Computed values

Gd6As2PSb3 (No. 12) by PBEsol+SOC => DOS within ~0.4 eV of EF 0.448 states/eV per atom, largest on-site spin moment 6.748 μB, maximum magnitude of the site-projected orbital moment 0.044 μB
Sr2Pt3Cu (R-3m) by r2SCAN meta-GGA => DOS within ~0.4 eV of EF 0.428 states/eV per atom, maximum zone-centre phonon frequency ω_max of the modelled cell 194.9 cm-1
Cu4PdSc (No. 216) by r2SCAN+rVV10 => DOS within ~0.4 eV of EF 0.520 states/eV per atom
HfPd (P21/m) by GGA-PBEsol => DOS within ~0.4 eV of EF 0.716 states/eV per atom
PtCoLaAs2 (No. 119) by HSE06 hybrid DFT => DOS within ~0.4 eV of EF 0.320 states/eV per atom, spin polarization P close to the Fermi level -1.42 %, largest on-site spin moment 1.909 μB
CrB-type strontium monosilicide (No. 63) by r2SCAN+rVV10 => DOS within ~0.4 eV of EF 0.362 states/eV per atom
AuNiSn4 (P4/mmm) by GGA-PBEsol => DOS within ~0.4 eV of EF 0.456 states/eV per atom, maximum zone-centre phonon frequency ω_max of the modelled cell 164.3 cm-1
Sn2MoHfS8 (No. 12), under 1 GPa pressure by HSE06 hybrid DFT => DOS within ~0.4 eV of EF 0.218 states/eV per atom
Mg3Zn2 (Immm) by DFT-LDA => DOS within ~0.4 eV of EF 0.312 states/eV per atom
tetragonal germanium arsenide by r2SCAN meta-GGA => DOS within ~0.4 eV of EF 0.245 states/eV per atom, maximum zone-centre phonon frequency ω_max of the modelled cell 240.3 cm-1
In5N2PSbAs (No. 8) by optB88-vdW => DOS within ~0.4 eV of EF 0.122 states/eV per atom
NiPt2Hf (No. 123) by sX-LDA => DOS within ~0.4 eV of EF 0.328 states/eV per atom